cesium fluoride in #194; DFT-HSE06; calculated E_g 7.26 eV [experiment: CsF (rocksalt, Fm-3m): band gap 9.9 eV]
aluminium oxybromide in #29; DFT-HSE06; calculated E_g 4.38 eV
Ca4PdAs2 in #65; DFT-HSE06; calculated E_g 0.00 eV
LiGaSi2O6 in C2/c; an optimally tuned hybrid with spin-orbit coupling; calculated E_g 8.27 eV
Hf2Se in P63/mmc; r2SCAN+D4; calculated E_g 0.00 eV
TiReTc in #123; DFT-r2SCAN; calculated E_g 0.00 eV
AgWO3(OH)·H2O in #4; DFT-HSE06; calculated E_g 3.29 eV
BaPb2S3 in Cmcm; r2SCAN+rVV10; calculated E_g 1.50 eV
AuAlSe2 in #72; DFT-r2SCAN; calculated E_g 1.85 eV
TlAgI2 in #140; DFT-HSE06; calculated E_g 2.02 eV
Ge2O3S in #5; DFT-HSE06; calculated E_g 4.38 eV
copper tungsten selenide in #121; DFT-HSE06; calculated E_g 2.05 eV